| Crystal | Symmetry | System | Functional | Computed Eg [eV] |
|---|---|---|---|---|
| ZrSi₂O₆ | C222 | under an applied pressure of 3 GPa | PBEsol | 5.1 |